Computed values

With HSE, we obtain for Cs2Pb2S3 (R-3m) a calculated Eg of 1.32 eV.
Calculations on (SCl3)(BCl4) (R3m) with HSE yield a calculated Eg of 3.28 eV.